DFT results

RuGe (Pm-3m) by DFT (LDA) -> Hill-averaged shear modulus G_H 86.80 GPa, Young's modulus E in the Hill approximation 233.5 GPa, elastic stiffness constant C11 459.6 GPa, elastic stiffness constant C12 147.6 GPa, elastic stiffness constant C44 57.35 GPa, ν_VRH 0.345
rhombohedral Br6Na2PbSr (R3) by PET-OMAD-S (machine-learned potential) -> Hill-averaged shear modulus G_H 5.95 GPa, Young's modulus E in the Hill approximation 16.15 GPa, elastic stiffness constant C11 26.66 GPa, elastic stiffness constant C12 16.07 GPa, elastic stiffness constant C13 15.44 GPa, elastic stiffness constant C33 23.17 GPa
triclinic Au4Mg2S5Se3 (P1) by DFT-PBEsol -> Hill-averaged shear modulus G_H 26.28 GPa, Young's modulus E in the Hill approximation 69.51 GPa, highest Γ-point phonon frequency of the simulation cell 359.0 1/cm, alloy formation enthalpy from the I41/a parent compounds MgAu2Se4 and MgAu2S4 4.277 meV per atom, ν_VRH 0.323, polycrystalline longitudinal sound velocity 3.693 km s⁻¹
tetragonal MgNOY (P4/mmm) by DFT-PBEsol -> Hill-averaged shear modulus G_H 115.5 GPa, Young's modulus E in the Hill approximation 278.4 GPa, elastic stiffness constant C11 292.4 GPa, elastic stiffness constant C12 66.59 GPa, elastic stiffness constant C13 88.59 GPa
HfPb2GeO8 (Imm2) by PET-OMat-S+D3(BJ) (machine-learned potential) -> Hill-averaged shear modulus G_H 61.63 GPa, Young's modulus E in the Hill approximation 164.2 GPa, ν_VRH 0.332, polycrystalline longitudinal sound velocity 5.312 km s⁻¹, polycrystalline shear wave velocity 2.666 km s⁻¹, elastic Debye temperature θ_D 381.9 K
tetragonal CdGe2Sb4Zn (I-4) by DFT (LDA) -> Hill-averaged shear modulus G_H 27.12 GPa, Young's modulus E in the Hill approximation 69.47 GPa, elastic stiffness constant C11 78.28 GPa, elastic stiffness constant C12 40.64 GPa, elastic stiffness constant C13 40.42 GPa, elastic stiffness constant C33 76.11 GPa
Tl3Ga3SeS2Te3 (P1) by MACE-MPA-0+D3(BJ) (machine-learned potential) -> Hill-averaged shear modulus G_H 14.70 GPa, Young's modulus E in the Hill approximation 37.55 GPa, ν_VRH 0.277
tetragonal AgCuHf4 (P4/mmm) by SevenNet-0 (machine-learned potential) -> Hill-averaged shear modulus G_H 25.43 GPa, Young's modulus E in the Hill approximation 71.32 GPa, elastic stiffness constant C11 153.2 GPa, elastic stiffness constant C12 98.07 GPa, elastic stiffness constant C13 110.5 GPa, elastic stiffness constant C33 148.2 GPa
LiGeNO (R3m) by DFT-PBEsol -> Hill-averaged shear modulus G_H 60.96 GPa, Young's modulus E in the Hill approximation 153.3 GPa, elastic stiffness constant C11 282.4 GPa, elastic stiffness constant C12 84.16 GPa, elastic stiffness constant C13 31.75 GPa
rhombohedral AlBiCdS (R3m) by DFT-r2SCAN -> Hill-averaged shear modulus G_H 21.43 GPa, Young's modulus E in the Hill approximation 56.11 GPa, elastic stiffness constant C11 82.69 GPa, elastic stiffness constant C12 33.62 GPa, elastic stiffness constant C13 28.76 GPa, elastic stiffness constant C33 93.41 GPa
monoclinic Pb6Se5Te (C2/m) by DFT-PBEsol -> Hill-averaged shear modulus G_H 29.10 GPa, Young's modulus E in the Hill approximation 73.47 GPa, ν_VRH 0.263, polycrystalline longitudinal sound velocity 3.288 km s⁻¹, polycrystalline shear wave velocity 1.866 km s⁻¹
triclinic Na4SSe3Sn2Te2 (P1) by DFT-PBEsol -> Hill-averaged shear modulus G_H 4.59 GPa, Young's modulus E in the Hill approximation 12.75 GPa, ν_VRH 0.389, polycrystalline longitudinal sound velocity 2.687 km s⁻¹, polycrystalline shear wave velocity 1.143 km s⁻¹
TaSiC2 (P63mc) by PET-OMAD-S (machine-learned potential) -> Hill-averaged shear modulus G_H 92.60 GPa, Young's modulus E in the Hill approximation 240.6 GPa, elastic stiffness constant C11 364.7 GPa, elastic stiffness constant C12 102.1 GPa, elastic stiffness constant C13 128.0 GPa, elastic stiffness constant C33 353.5 GPa
KCdSbBrCl5 (P1) by PET-OMAD-S (machine-learned potential) -> Hill-averaged shear modulus G_H 5.12 GPa, Young's modulus E in the Hill approximation 13.67 GPa, highest Γ-point phonon frequency of the simulation cell 233.0 1/cm, alloy formation enthalpy from the P312 parent compounds KCdSbCl6 and KCdSbBr6 -0.103 meV per atom, ν_VRH 0.335, polycrystalline longitudinal sound velocity 2.561 km s⁻¹
cubic AlO6Pb2Ta (Fm-3m) by DFT (LDA) -> Hill-averaged shear modulus G_H 104.7 GPa, Young's modulus E in the Hill approximation 268.0 GPa, elastic stiffness constant C11 326.0 GPa, elastic stiffness constant C12 141.9 GPa, elastic stiffness constant C44 114.0 GPa
cubic Ga4MgO8Zn (F-43m) by PET-OMat-S (machine-learned potential) -> Hill-averaged shear modulus G_H 76.60 GPa, Young's modulus E in the Hill approximation 198.5 GPa, highest Γ-point phonon frequency of the simulation cell 660.5 1/cm, alloy formation enthalpy from the Fd-3m parent compounds ZnGa2O4 and MgGa2O4 -1.510 meV per atom, ν_VRH 0.296, polycrystalline longitudinal sound velocity 6.968 km s⁻¹